First-principles data

Crystal  Space group  System  Functional  Remark  Energy of formation [eV]
Hf6PtIn2  P-62m  neutral In vacancy, 27-atom cell, from the pure elements  DFT (r2SCAN)  -  2.88
trigonal TaSn3S7Se  P3m1  neutral Se-on-Sn antisite (site 3 of 3), 36-atom cell, from the pure elements  r2SCAN+D3(BJ)-ATM  -  2.56
tetragonal IrPt2Al3  I4/mmm  neutral vacancy on the Al sublattice (next to 4 Al, 4 Ir and 4 Pt), 24-atom cell, from the pure elements  r2SCAN+D3(BJ)+SOC  doubtful: it includes the strain energy of another functional's geometry  2.21
monoclinic ordered GaP0.5As0.25Sb0.25  Pm  neutral Ga-on-As antisite, 32-atom cell, from the pure elements  DFT (LDA)  doubtful: it includes the strain energy of another functional's geometry  1.39
Ca3Mg2Al  Cmmm  neutral Al vacancy, 36-atom cell, from the pure elements  DFT (PBEsol)  doubtful  0.78
orthorhombic ordered Cd0.6Zn0.4S0.6Se0.4  Imm2  neutral Li interstitial, 30-atom cell, from the pure elements  DFT (LDA)  doubtful: it includes the strain energy of another functional's geometry  -0.34
orthorhombic Mg4La2PtAg  Amm2  neutral vacancy on the La sublattice (next to 3 Ag and 10 Mg), 32-atom cell, from the pure elements  DFT (PBEsol)  -  1.96
triclinic La3In3Ga  P-1  neutral vacancy on the La sublattice (8-fold site), 28-atom cell, from the pure elements  DFT (r2SCAN)  -  2.90